First-principles data

(001)-oriented potassium dithiomolybdate surface in C2/c, 8.2 Å thick film; HSEsol+SOC; electron affinity (EA) 3.08 eV